Calculated properties

With RPBE//r2SCAN+rVV10, we obtain for the reaction O-SiMe3* + N2O → O-SiMe2(OMe)* + N2 (oxidant's insertion; following O-H* + SiMe3(NMe2) → O-SiMe3* + HNMe2; the grafted Si is bonded to one O of the surface) on α-cristobalite SiO₂(101) terminated by 4.9 non-geminal single silanol groups per nm² (1.63 nm² surface cell) (remark: not checked against measurements) a surface reaction barrier from the adsorbed reactant, E_act of 2.71 eV, an E_TS − E(separated reactants) of 2.87 eV, an E_b,rev referenced to the adsorbed products of 5.43 eV and an overall kinetic barrier for reaction and desorption (largest cumulative climb between any state and a later one) of 2.87 eV. With RPBE//r2SCAN+rVV10, we obtain for the etch step (*Si)(*SiH)2Si(OH) + H2O(g) → (*SiH)2Si(OH)2 + *SiH (H2O breaking the Si-Si back bond) on hydrogen-terminated silicon (110) with one Si-H bond per top-layer atom (1.25 nm² surface cell) (remark: r2SCAN+rVV10 missed its lab check on barriers) an E(TS) − E(adsorbed reactants) of 1.63 eV, an energy of the transition state with respect to the infinitely separated reactants of 1.48 eV and a reverse barrier height of 1.64 eV.